Calculated properties

* Rh8InGaAl6 (space group I4/mmm): PET-MAD-S 1.6 (machine-learned potential) bulk modulus 177 GPa
* MgY3Ni8 (space group Cm, No. 8), v_Y (q = 0) (next to 3 Mg, 12 Ni and 1 Y), 36-atom cell: r²SCAN mean outward shift of the defect site's first shell of neighbours -0.119 Å, largest shift of a host atom 0.712 Å
* BaCuZnAl (space group R3m), Ge substituting for Al, 1 in 8: HSE substitution energy -0.13 eV
* Y2NiGe3 (space group P6/mmm, No. 191), Zn_Ni, 1 in 4: GGA-PBEsol (remark: doubtful) substitution energy 1.13 eV